{"compound": "TaMoSe4", "space_group": "Cm", "system": "sheet, 4-layer", "method": "DFT (LDA)", "workfunction [eV]": 5.7}